Crystal & Symmetry & Case & Method & Remark & E$_{f}$ [eV per atom] \\
\hline
FrRbK$_{2}$Cl$_{4}$ & P2/m, #10 & - & LAK & doubtful: it includes the strain energy of another functional's geometry & -2.3 \\
CsTlTeSe2 & C2/m & - & r²SCAN+rVV10 & - & -0.6 \\
ZrVMoGe$_{2}$ & Pmc2$_{1}$, #26 & - & HSE & - & -0.4 \\
Nb$_{2}$VW$_{9}$ & Immm, #71 & - & GGA-PBEsol & - & -0.1 \\
Ti$_{6}$CuAl$_{2}$ & P$\bar{6}$2m, #189 & - & PET-MAD-S 1.6 (machine-learned potential) & - & -0.2 \\
Cu$_{5}$AuSn$_{2}$ & Amm2, #38 & - & GGA-PBEsol & - & 0.0 \\
Ag$_{10}$AlCd & C2/m, #12 & - & r²SCAN-L & doubtful: it includes the strain energy of another functional's geometry & 0.0 \\
Ta2V6Pd & Immm & - & vdW-DF2 & doubtful: it includes the strain energy of another functional's geometry & 0.0 \\
Au6Cu7 & R-3m & - & r²SCAN & - & 0.0 \\
CsRb$_{2}$TaS$_{2}$Se$_{2}$ & Fmm2, #42 & - & GGA-PBEsol & - & -1.2 \\
CoCr2Te4 & C2/m & - & GGA-PBEsol & - & -0.1 \\
YRh$_{2}$Bi$_{2}$ & Pmmn, #59 & - & rev-vdW-DF2 & doubtful: it includes the strain energy of another functional's geometry & -0.4 \\
Cu$_{2}$HfS$_{2}$Se & C2/m, #12 & - & SevenNet-0 (machine-learned potential) & - & -0.8 \\
Sc$_{2}$Ge$_{3}$S$_{3}$Te$_{3}$ & R3m, #160 & - & r²SCAN+rVV10 & - & -0.8 \\
BaMnPtO$_{6}$ & P312, #149 & - & BLYP & doubtful: it includes the strain energy of another functional's geometry & -1.6 \\
Cu2STe & P4mm & - & DFT-LDA & doubtful: it includes the strain energy of another functional's geometry & -0.2 \\
PdAl4Si & R-3m & - & r²SCAN & - & -0.3 \\
Zr$_{2}$TiPt$_{2}$NiGe$_{3}$ & Imm2, #44 & - & HSE & - & -1.0 \\
NbMo$_{3}$S$_{4}$Se$_{4}$ & Cm, #8 & - & BEEF-vdW & doubtful: it includes the strain energy of another functional's geometry & -0.8 \\
ZrS$_{2}$I$_{2}$ & P$\bar{1}$, #2 & two-dimensional crystal, 1-layer-thick film & rVV10 & - & -1.2 \\
half-Heusler TiRhSb & F$\bar{4}$3m, #216 & - & DFT-LDA & doubtful: it includes the strain energy of another functional's geometry & -0.8 \\
In$_{3}$Ga$_{2}$P$_{2}$As$_{3}$ & Cm, #8 & - & r²SCAN+D3(BJ)-ATM & - & -0.4 \\
Pd$_{2}$Cu$_{2}$Ag$_{3}$ & Cm, #8 & - & PET-OMat-S (machine-learned potential) & - & 0.0 \\
BaTeSe2 & P4mm & - & SevenNet-0 (machine-learned potential) & - & -1.1 \\
Sr2TaO4 & I4/mmm & - & GGA-PBEsol & - & -2.9 \\
Nb$_{3}$V$_{3}$Mo$_{6}$Si$_{4}$ & P1, #1 & - & HSE & - & -0.5 \\
Pb4Cd3SeTe6 & C2/m & - & SevenNet-0 (machine-learned potential) & - & -0.4 \\
K$_{8}$Au$_{4}$P$_{2}$BiSb & Imm2, #44 & - & GGA-PBEsol & - & -0.4 \\
Ti$_{3}$Ir$_{2}$NiIn$_{2}$Al & Amm2, #38 & - & GGA-PBEsol & - & -0.6 \\
PtCo$_{3}$Ge$_{4}$ & Pm, #6 & - & LAK & doubtful: it includes the strain energy of another functional's geometry & 0.0 \\
HfSn$_{2}$S$_{2}$Se$_{4}$ & C2/m, #12 & - & rVV10 & - & -0.6 \\
Hf3Ir2CuAl3 & P-62m & - & GGA-PBEsol & - & -0.8 \\